When aluminum at the molybdenum position (Al_Mo) (site 1 of 3) in Mo3VS3Se5 (No. 156) (substituted fraction x = 1/9) is calculated with r2SCAN (remark: doubtful: it includes the strain energy of another functional's geometry), the substitution energy is 2.75 eV.
When Bi substituting for Te (next to 3 Hf) in a sheet of Hf3TiTe8 (1 in 24) is calculated with PBEsol, the substitution energy is 1.56 eV.
We ran SevenNet-0 (machine-learned potential) on Bi substituting for Te (site 4 of 4) in Cd3Zn5S4Te4 (P3m1) (1 in 12) and found that its substitution energy is 1.10 eV.
We ran PBEsol on Zn substituting for Ga in wurtzite GaP (P63mc) (1 in 18) and found that its substitution energy is 0.89 eV.
We ran PBEsol on Cd substituting for Zn (next to 2 Pt and 1 Zn) in Y2PtZn3 (Pmm2) (1 in 24) and found that its substitution energy is 0.51 eV.
When Sb substituting for Ge in IrGe2 (Fm-3m) (1 in 16) is calculated with GAM, the substitution energy is 0.15 eV.
We ran PBEsol on cobalt at the chromium position (Co_Cr) in intermetallic CrPt2Pd (No. 123) (substituted fraction x = 1/8) and found that its substitution energy is 0.98 eV.
We ran r2SCAN on cobalt at the arsenic position (Co_As) in silver arsenate (Ag3AsO4) (No. 218) (substituted fraction x = 1/4) (remark: doubtful) and found that its substitution energy is 2.83 eV.
We ran HSE06 on oxygen at the sulfur position (O_S) (site 2 of 3) in chromium sulfide (Cr5S8) (No. 12) (substituted fraction x = 1/16) (remark: not the ground state) and found that its substitution energy is -1.57 eV.
We ran vdW-DF2 on tantalum at the antimony position (Ta_Sb) (5-fold site) in Sb2AsS2 (No. 12) (substituted fraction x = 1/12) (remark: doubtful: it includes the strain energy of another functional's geometry) and found that its substitution energy is -1.55 eV.
We ran r2SCAN on selenium at the iodine position (Se_I) (next to 2 In, 3 Rb and 1 Tl) in rubidium thallium indium iodide (Rb2TlInI4) (No. 10) (substituted fraction x = 1/16) and found that its substitution energy is 1.57 eV.
When Se substituting for N in Ta3Zn2N (P4132) (1 in 4) is calculated with r2SCAN, the substitution energy is 4.53 eV.
We ran PBEsol on tin at the germanium position (Sn_Ge) in Sr2ZrGeO6 (No. 225) (substituted fraction x = 1/4) and found that its substitution energy is 1.03 eV.
When calcium at the zinc position (Ca_Zn) in zinc silicate (Zn2SiO4) (No. 122) (substituted fraction x = 1/8) is calculated with SOGGA, the substitution energy is -3.18 eV.
When Pd substituting for Y in Y2C3N6 (P-1) (1 in 6) is calculated with vdW-DF2 (remark: doubtful: it includes the strain energy of another functional's geometry), the substitution energy is 8.98 eV.
When molybdenum at the chromium position (Mo_Cr) in cubic Laves phase TaCr2 (substituted fraction x = 1/16) is calculated with rSCAN (remark: doubtful: it includes the strain energy of another functional's geometry), the substitution energy is 0.17 eV.